| compound | symmetry | method | calculated band gap [eV] |
|---|---|---|---|
| Ti2Ir3Al | P4/mmm | HISS | 0.0 |